clean β-Si$_{3}$N$_{4}$(0001) slab, Br atom (bonded to H, and to Si of the surface) of intact adsorbed HBr, at a coverage of 0.67/nm²
functional: r2SCAN ΔSCF on r2SCAN+rVV10 geometries
remark: its lab check passed, but had no case like this; the surface is metastable, as it has a lower form; at best metastable, as a reacted form is lower
core-level Br 3d5/2 binding energy (from the vacuum level of the adsorbate-free surface, calibrated to one measured line): 77.47 eV

gas-phase RuOBr fragmenting into RuBr and atomic oxygen
functional: PBE0-D3(BJ)//ωB97X-D3(BJ)
remark: not checked against measurements; a ground state's spin is unsure
bond dissociation energy at 0 K: 4.53 eV